{"formula": "amorphous HfO2 surface bearing 6.7 OH groups per nm²", "case": "trichloro(propyl)silane adsorbed, 1.19 nm² surface unit cell", "xc": "transition-state theory on rev-vdW-DF2//r2SCAN+rVV10", "remark": "not checked against measurements; includes a rearrangement of the surface; one patch of a glass that a learned potential made", "log10 of the first-order rate constant for molecular desorption in s⁻¹ at 150 °C": 11.8}